Computed values

Nb2Mn3Al [P6_3/mmc], (10-10)-oriented surface, 8.3-Å-thick slab; DFT-HSE06 (remark: doubtful: it includes the strain energy of another functional's geometry); surface energy γ 2.4 J/m²
Cu2SiO3 [Cmc2_1], (110)-oriented surface, 14.0-Å-thick slab; LAK (remark: doubtful: it includes the strain energy of another functional's geometry); surface energy γ 0.6 J/m²
TiMo2Ga2 [P4/mbm], (101)-oriented surface, 9.1-Å-thick slab; r²SCAN-L (remark: doubtful: it includes the strain energy of another functional's geometry); surface energy γ 2.2 J/m²
BeAg2SnS4 [I-4], (100)-oriented surface, 14.1-Å-thick slab; HISS (remark: doubtful: it includes the strain energy of another functional's geometry); surface energy γ 0.8 J/m²
CoCu [R-3m], (10-11)-oriented surface, 8.5-Å-thick slab; DFT-HSE06 (remark: doubtful: it includes the strain energy of another functional's geometry); surface energy γ 1.6 J/m²
CoAg3Cu2 [C2/m], (100)-oriented surface, 12.3-Å-thick slab; vdW-DF-C09 (remark: doubtful: it includes the strain energy of another functional's geometry); surface energy γ 1.7 J/m²
cobalt aluminide [P3m1], (11-20)-oriented surface, 4.0-Å-thick slab; DFT-PBEsol; surface energy γ 2.0 J/m²
ordered AlP0.6Sb0.4 [Imm2], (100)-oriented surface, 6.1-Å-thick slab; PET-OMAD-S (machine-learned potential); surface energy γ 0.8 J/m²